Calculated properties

We ran r2SCAN molecular dynamics on the recoil ejection of GeH from the surface of (100)-oriented Si0.5Ge0.5 (2×1 surface reconstruction, termination of 1 H/dimer atom) (kick along the outward normal to the group GeH as a whole, which has 1 Ge-Ge and 2 Ge-Si bonds to the surface and whose Ge lies 1.46 Å below the highest atom, 1.22 nm² cell at 0 K, one trajectory after a recoil of 9.53 eV) and found that its surface-normal KE of GeH at 112.58 fs is 1.45 eV, its surface-normal KE of GeH at 140.42 fs is 1.02 eV and its surface-normal KE of GeH at 174.02 fs is 0.70 eV.